Calculated properties

## tin in No. 141, A5-type structure, uniaxial tensile stress along [100], all other stress components zero
r2SCAN results
E (small strain): 45 GPa